Calculated properties

Within DFT-HSE06, C3Ge2Si4Ta (Cm, monoclinic) is found to have a computed E_gap of 0.0 eV.